Computed values

| crystal | space group | theory | remark | result |
|---|---|---|---|---|
| VAlGe | Fdd2 | r2SCAN+rVV10 | - | largest site-resolved magnetic moment 0.86 μ_B; spontaneous magnetization 0.00 T; Fermi-level spin polarization magnitude 0.00 %; min(E_non-FM) − EFM -11 meV per magnetic atom |
| cubic PbCu4Au3O12 | Im-3 | HSE06 | - | largest site-resolved magnetic moment 1.02 μ_B; spontaneous magnetization 0.06 T |
| B2 YIr | - | r2SCAN | the magnetic order is undecided | largest site-resolved magnetic moment 0.22 μ_B; spontaneous magnetization 0.00 T; Fermi-level spin polarization magnitude 0.00 %; min(E_non-FM) − EFM -3.1 meV per magnetic atom |
| monoclinic palladium cobaltate (CoPdO2) | C2/m | r2SCAN+U | - | largest site-resolved magnetic moment 2.56 μ_B; spontaneous magnetization 0.00 T; min(E_non-FM) − EFM -13 meV per magnetic atom |
| tetragonal Ni2IrPt | P4/mmm | r2SCAN | - | largest site-resolved magnetic moment 0.81 μ_B; spontaneous magnetization 0.00 T; Fermi-level spin polarization magnitude 0.00 %; min(E_non-FM) − EFM -34 meV per magnetic atom |
| triclinic Ba10LaMoSn4P12 | P1 | r2SCAN+rVV10 | - | largest site-resolved magnetic moment 0.27 μ_B; spontaneous magnetization 0.00 T |
| Zr35WReAl17C18 | P3m1 | r2SCAN | the magnetic order is undecided | largest site-resolved magnetic moment 0.16 μ_B; spontaneous magnetization 0.01 T; Fermi-level spin polarization magnitude 0.00 % |
| orthorhombic CsTi3O6 | Immm | r2SCAN | the magnetic order is undecided | largest site-resolved magnetic moment 0.25 μ_B; spontaneous magnetization 0.08 T; Fermi-level spin polarization magnitude 100 %; min(E_non-FM) − EFM 0.0 meV per magnetic atom |